When Cd$_{5}$HgS$_{6}$ (P3m1) is calculated with SOGGA11-X, the calculated minimum direct band gap is 3.424 eV.